Simulation summary

[PET-OMAD-S (machine-learned potential)] monoclinic Y₂ScGaAlN₅ [Cm]: enthalpy of formation = -1.31 eV/atom
[DFT-LDA] monoclinic NbWTe₄ [Cm] (remark: doubtful: it includes the strain energy of another functional's geometry): enthalpy of formation = -0.22 eV/atom
[DFT (PBEsol)] trigonal Si₃GeSn₂ [P3m1]: enthalpy of formation = 0.12 eV/atom
[SevenNet-0 (machine-learned potential)] tetragonal Nb₅CN₄ [I4/m]: enthalpy of formation = -0.90 eV/atom
[DFT (PBE)] monoclinic PtSSe [P2₁/m], free-standing 2D crystal, 1 layer thick (remark: doubtful: it includes the strain energy of another functional's geometry): enthalpy of formation = -0.39 eV/atom
[DFT (PBEsol)] hexagonal RhCo [P6̄m2]: enthalpy of formation = 0.07 eV/atom
[MACE-MPA-0 (machine-learned potential)] monoclinic Mg₅CdO₆ [C2/m]: enthalpy of formation = -2.51 eV/atom
[DFT (PBE)] tetragonal LiSc₂Ga₂ [P4/mbm]: enthalpy of formation = -0.45 eV/atom
[PBE+D3(BJ)] monoclinic Hg₅SeTe₄ [Cm] (remark: doubtful: it includes the strain energy of another functional's geometry): enthalpy of formation = -0.19 eV/atom
[optB88-vdW] tetragonal Hf₂PtCu [P4/mmm] (remark: doubtful: it includes the strain energy of another functional's geometry): enthalpy of formation = -0.62 eV/atom
[DFT (r2SCAN)] Cd4S2TeSe [Pm] (remark: doubtful: it includes the strain energy of another functional's geometry): enthalpy of formation = -0.69 eV/atom
[PET-OMAD-S (machine-learned potential)] SnSi2CGe2 [Cm]: enthalpy of formation = 0.32 eV/atom
[PET-OMAD-S (machine-learned potential)] VTaC2 [P4/mmm]: enthalpy of formation = -0.56 eV/atom
[rSCAN] BiSbSeTe2 [C2/m], sheet, 1 layer (remark: doubtful: it includes the strain energy of another functional's geometry): enthalpy of formation = -0.25 eV/atom
[PBE+D3(BJ)] HfZrS2Te2 [Pm]: enthalpy of formation = -1.24 eV/atom
[MACE-MPA-0 (machine-learned potential)] monoclinic Ni₂GeSi [P2₁/m]: enthalpy of formation = -0.41 eV/atom